First-principles data

r2SCAN on r2SCAN+rVV10 geometries gives an unsupported w-ZnO(10-10) film (P6_3mc, 6 cation layers) (2×1 cell, bare, doped with 1 Ga for Zn and 1 N for O per 34 Å² cell, dopants in the outermost cation layer) (remark: not checked against measurements) a solution energy (taking up β-Ga2O3 and NH3 and giving off wurtzite ZnO and H2O) of 0.773 eV per Ga and a change on doping in the vacuum-level step (face near the dopants minus far face) of -0.34 eV.

one-shot HSE06 on r2SCAN+rVV10 orbitals and geometries gives a freestanding ZrO2 membrane with (001) faces and 6 cation layers, derived from the polar oIII polymorph (Pca2_1) (polar axis c, 1×2 cell, with 2 × (OH⁻ added on the positive face and H⁺ added on the negative face), doped with 2 Ga for Zr and 1 O vacancy per 53 Å² cell, dopants in the middle layers) (remark: not checked against measurements; the doped film is only metastable; includes a rearrangement of a face) a solution energy (taking up β-Ga2O3 and giving off monoclinic ZrO2) of 0.638 eV per Ga.